Computed values

r2SCAN gives Y2Ni9Ga [Cmmm] a theoretical band gap of 0.0 eV.
vdW-DF-cx gives TlSnIrBr$_{6}$ [No. 146] an energy of formation of -0.6 eV per atom.
r2SCAN+U+rVV10 gives Ca$_{2}$FeSeCl$_{4}$ [No. 2] a density of 2.78 g/cm³.
HSE06 gives KHF2 [Cmc21] a theoretical least direct gap of 9.14 eV.
r2SCAN predicts that Mn$_{5}$O$_{6}$ [No. 12] has a theoretical least direct gap of 0.66 eV.
r2SCAN+rVV10 gives NaSrLaBr$_{6}$ [No. 143] a net moment of 0.0 μB per atom.
r2SCAN predicts that KCa2Pt2 [I4/mmm] has an energy of formation of -0.6 eV per atom.
r2SCAN gives CsK$_{2}$FeH$_{6}$ [No. 139] a net moment of 0.0 μB per atom.